First-principles data

Within B2GP-PLYP-D3(BJ)//ωB97X-D3(BJ), the gas-phase dissociation C2Cl4 → CCl2 + CCl2 (parent molecule: tetrachloroethylene) (remark: not checked against measurements) is found to have a bond dissociation energy at 0 K of 5.06 eV.
Within r2SCAN+rVV10, anatase TiO2 with 1 In for Ti and 1 P for Ti in 8 formula units (lowest arrangement found, stress-free, space group Cm) (remark: not checked against measurements) is found to have a largest displacement of O from its ideal site of 0.67 Å.
the VOCl$_2$···HCl complex in the exit channel of the gas-phase abstraction reaction between VOCl$_3$ and atomic hydrogen (spin multiplicity 2) was studied in r2SCAN-D4//ωB97X-D3(BJ) (remark: not checked against measurements), where its enthalpy at 298 K relative to the separated reactants equals -128.2 kJ/mol.
the gas-phase dissociative electron attachment e⁻ + Mo(NtBu)2(OH)2 → Mo(NtBu)(OH)2⁻ + NtBu was studied in B2GP-PLYP-D3(BJ)//ωB97X-D3(BJ) (remark: not checked against measurements), where its thermochemical threshold energy at 0 K equals 4.21 eV.
The reaction [CHO2]* + Hf(NMe2)4 → NMe2* + [CHO2]Hf(NMe2)3 (Hf(NMe2)4 = tetrakis(dimethylamido)hafnium) at a full inhibitor layer of HCOOH (bound by HCOOH + NH2* → CHO2* + NH3; 4.3 per nm²) on a-Si$_3$N$_4$ with 4.3 NH$_2$/nm² and 4.3 NH/nm² (cell footprint 1.16 nm², gas pressure set to 10 Pa) was studied in transition-state theory on r2SCAN+rVV10 (remark: not checked against measurements; an unconfirmed saddle; its edge-sharing tetrahedra may be unusually reactive; one patch of a glass that a learned potential made; other bonds change too; the slab has a lower form; with estimated vibrations), where its log10 of the prefactor of the reaction from the adsorbed state in s⁻¹ (250 °C) equals 12.3 and its log10 of the rate constant of the reaction from the adsorbed state in s⁻¹ (250 °C) equals 4.2.
an isolated neutral Co–As atom pair (lowest state found, classical two-body scattering using the repulsive portion of V(R), COM collision energy) was studied in scalar-relativistic PBE0 (remark: not checked against measurements), where its momentum-transfer cross section (at 100 eV) equals 3.59 Å², its momentum-transfer cross section (at 300 eV) equals 2.29 Å², its momentum-transfer cross section (at 1000 eV) equals 1.23 Å² and its momentum-transfer cross section (at 3000 eV) equals 0.618 Å².
Within RPBE on r2SCAN+rVV10 geometries, Hf adatom on a free-standing 1T-PtSe$_2$ monolayer with a nearest-neighbour Se divacancy across the layer, one vacancy in the top and one in the bottom face (remark: not checked against measurements; a trap on the path costs more to leave) is found to have a barrier to pass through the sheet from where it lands of 1.06 eV.
Within ωB97M-V/SMD//B3LYP-D4, the aqueous cleavage of the Si-O bond of SiH2(OSiH3)-OSiH3 (a cluster model of hydrogen silsesquioxane) by water (helped by H3PO4) (3 further explicit waters, etchant at 1 mol/L, associative path) (remark: this method missed its lab check; the change with temperature is unreliable) is found to have a Gibbs energy barrier at 80 °C (largest rise from the reactants or any minimum reached first) of 93.2 kJ/mol, a log10 of the Eyring rate per bond in s⁻¹ (80 °C, 1 mol/L of etchant) of -0.9, a Gibbs energy barrier at 160 °C (largest rise from the reactants or any minimum reached first) of 110.2 kJ/mol and a log10 of the Eyring rate per bond in s⁻¹ (160 °C, 1 mol/L of etchant) of -0.3.
A Si dangling bond (backed by three Si, a centre of the Pb family) near the interface of SiO$_2$ on Si$_{0.75}$Ge$_{0.25}$(110) pseudomorphic to Si (0.9 Å into the Si0.75Ge0.25 from interface 1, total charge 0, reaction: Si• + HCl → Si-Cl + H) was studied in RPBE (remark: one path at one site in one model; the released atom ends up bonded, not free; not checked against measurements), where its energy of the initial state relative to the neutral dangling bond alone and HCl in the gas equals 1.64 eV, its energy of the transition state relative to the neutral dangling bond alone and HCl in the gas equals 1.85 eV and its reaction energy from separated reactants to separated products equals 1.33 eV.
Within r2SCAN on r2SCAN+rVV10 geometries, a C atom (in CF2; bonded to 2 F, and to O and Si of the surface) of reacted CF2 (inserted into a surface Si-O bond) on amorphous SiO2 with 4.1 OH per nm² (coverage 0.69 per nm²) (remark: one small patch, and a learned potential made the glass; the surface is metastable, as it has a lower form; other products may be lower) is found to have a Bader charge of C (ground state) of 1.19 e, a Bader charge of C (with the core hole, counting its charge) of 0.55 e and an adsorbate's gain of Bader electrons with the core hole (which overstates the charge transfer) of 0.79.
Within B2GP-PLYP-D3(BJ)//ωB97X-D3(BJ), gaseous Ni(MeCp)H (name: hydrido(methylcyclopentadienyl)nickel) (remark: not checked against measurements; spin-contaminated) is found to have an adiabatic ionization energy of 7.86 eV.
An O atom (bonded to 1 In and 2 Ga; to 1 In, 2 Ga and 1 Zn without the defect; 3.32 Å from the defect) at an O vacancy holding one H (charge -1; as H on metal; the missing O was bonded to 1 In, 1 Ga and 2 Zn; nearest metals Ga at 1.9 Å, In at 2.2 Å, Zn at 2.2 Å, Zn at 2.7 Å and Zn at 3.6 Å) in amorphous InGaZnO$_4$ quenched at 270 K/ps was studied in HSE06 on r2SCAN geometries (remark: such values missed their lab check; a learned potential made the glass; it may ionize in a larger cell; metals trap two of the electrons, and in HSE06 such forms are almost never as stable as charge +1), where its quadrupole coupling C_Q of ¹⁷O equals 3.78 MHz.
Within r2SCAN+rVV10//rev-vdW-DF2, the reaction Ti(NH)F2* → TiF2* + NH* on N/Ti-terminated TiN(100) (remark: the same calculation in rev-vdW-DF2 missed its lab check; the barrier may be too low, as DFT didn't follow the whole path) is found to have an activation barrier from the adsorbed reactant of 2.45 eV.
Within r2SCAN-D4//ωB97X-D3(BJ), electron-impact ion-pair formation from gas-phase IrCl(CO) producing IrCl⁻ and CO⁺ (remark: not checked against measurements; a ground state's spin is unsure) is found to have a thermochemical threshold energy at 0 K of 14.84 eV.
The reaction O-H* + HfCl4 → O-HfCl3* + HCl at a full inhibitor layer of butylphosphonic acid (bound by BuPO3H2 + OH* → PC4H10O3* + H2O; 3.3 per nm²), less one molecule per cell, on amorphous HfO$_2$ with 6.7 OH/nm² (cell footprint 1.19 nm², gas pressure set to 10 Pa) was studied in transition-state theory on optB88-vdW//r2SCAN+rVV10 (remark: not checked against measurements; an unconfirmed saddle; one patch of a glass that a learned potential made; with estimated vibrations), where its log10 of the net rate per site in s⁻¹, ignoring competing reactions (150 °C) equals 4.2, its log10 of the net rate per site in s⁻¹, ignoring competing reactions (250 °C) equals 4.1 and its log10 of the net rate per site in s⁻¹, ignoring competing reactions (350 °C) equals 4.1.
Within transition-state theory on r2SCAN+rVV10, the reaction Si-C + NH3 → Si-NH2 + H-C of one molecule with one Si-C bond in CH$_2$-bridged OSG (SiCOH) with CH$_2$ at 25% of the bridging sites (modeled as Si$_{32}$C$_{16}$O$_{48}$H$_{32}$) (attack on Si bonded to 2 O and 2 C, cleaving one typical 1.87 Å bond to C that carries 2 H and 2 Si, at 108°, 108° and 120° to that bond) (remark: not checked against measurements; the glass is a bond-switching model; may be several orders of magnitude too high; no tunnelling or back reaction) is found to have a log10 of the rate constant in s⁻¹ (once the molecule is beside the bond, 25 °C) of -29.9 and a log10 of the rate per bond in s⁻¹ (in equilibrium with the gas at 1 bar, 25 °C) of -33.5.
Within harmonic transition-state theory on RPBE//rev-vdW-DF2, splitting of chemisorbed SiF2I2 into adsorbed SiFI2 and a fluorine adatom on Si-terminated CoSi2(111) (remark: the path may rise further; only an estimate, as no saddle converged; the reactant is unbound in this method, so this means little) is found to have a log10 of the forward rate constant in s⁻¹ (200 °C) of -1.0, a log10 of the forward rate constant in s⁻¹ (300 °C) of 1.3 and a log10 of the forward rate constant in s⁻¹ (400 °C) of 3.0.
Within HSE06 on r2SCAN geometries, a Zn atom (bonded to 4 O; 2.48 Å from the defect) at interstitial H (charge -1; as a hydroxyl; nearest metals Zn at 2.5 Å, Zn at 2.5 Å, Zn at 2.5 Å, Zn at 2.6 Å and Zn at 3.1 Å) in amorphous indium gallium zinc oxide with an atomic ratio of In:Ga:Zn = 1:1:4 (remark: such values missed their lab check; a learned potential made the glass; metals trap two of the electrons, and in HSE06 such forms are almost never as stable as charge +1) is found to have a quadrupole coupling C_Q of ⁶⁷Zn of -16.7 MHz.
the Cu monomer on W(110) with a quarter of the first-layer atoms replaced by Ir was studied in r2SCAN+rVV10 (remark: the added element's arrangement is assumed), where its distance to the nearest Ir atom (at its lowest site) equals 2.46 Å, its height above the clean surface's outermost atom (at its lowest site) equals 1.72 Å, its Bader charge (at its lowest site) equals -0.12 e and its magnitude of its Hirshfeld spin moment (at its lowest site) equals 0.00 μB.
Within rev-vdW-DF2, the carbon-depositing step CCN* → CN* + C* on mixed aluminum/rhodium-terminated RhAl(110) (remark: not checked against measurements) is found to have a reaction energy (each species adsorbed separately) of 0.29 eV.
an adlayer of HCOO on Pt(111) (1.29 nm² cell) was studied in rev-vdW-DF2, where its mean formation energy per adsorbate (7.8 per nm², against H2O(g), CH4(g) and H2(g)) equals 1.81 eV, its mean formation energy per adsorbate (8.6 per nm², against H2O(g), CH4(g) and H2(g)) equals 2.00 eV and its mean formation energy per adsorbate (9.3 per nm², against H2O(g), CH4(g) and H2(g)) equals 2.22 eV.
an isolated pair of neutral Ca and Pb atoms (lowest electronic state found, spin-unrestricted) was studied in scalar-relativistic r2SCAN, where its expectation value of S² (0.3 Å apart) equals 2.01, its expectation value of S² (0.35 Å apart) equals 2.01, its expectation value of S² (0.4 Å apart) equals 2.01, its expectation value of S² (0.45 Å apart) equals 2.01, its expectation value of S² (0.5 Å apart) equals 2.02 and its expectation value of S² (0.6 Å apart) equals 2.01.
Within ωB97X-D3(BJ), the transition state of the gas-phase reaction Hf(CH3)2Cp2 + SiH(OSiH3)3 → Hf(Si(OSiH3)3)(CH3)Cp2 + CH4 (singlet path; second reactant: a molecular model of a hydride; surface modeled: silica) is found to have a H-C distance (forming bond) of 1.50 Å and a H-C Mayer bond order (forming bond) of 0.32.
The reaction Mo(PhEt)2 → Mo(PhEt)* + PhEt* (Mo(PhEt)2 = bis(ethylbenzene)molybdenum) at a full inhibitor layer of acetylacetone (enol) (bound by Hacac → C5H7O2* + ½ H2; 3.3 per nm²) on Mo(110) (clean surface) (cell footprint 1.54 nm², gas pressure set to 10 Pa) was studied in transition-state theory on rev-vdW-DF2//r2SCAN+rVV10 (remark: not checked against measurements; a structure isn't fully relaxed; from a constrained structure, not a true saddle; its electronic state is in doubt; the inhibitors move aside, over an unknown barrier; with estimated vibrations), where its log10 of the rate constant of the reaction from the adsorbed state in s⁻¹ (250 °C) equals -71.4.